Simulation summary

Calculations on the H-decorated V_O near the interface between the (001) face of monoclinic HfO2 and amorphous SiO2 (at a depth of 0.2 Å in monoclinic HfO2 from interface 1) with TASK (remark: one site in one model; shallow levels aren't counted; the passivant doesn't stay bonded at the defect; the defect moves or rebonds away from this site; includes a wider rearrangement of the stack; its depth differs with its charge) yield a stable charge state with the Fermi level at the VBM of monoclinic HfO2 of 3 e and a stable charge state at E_F = E_CBM of monoclinic HfO2 of -1 e.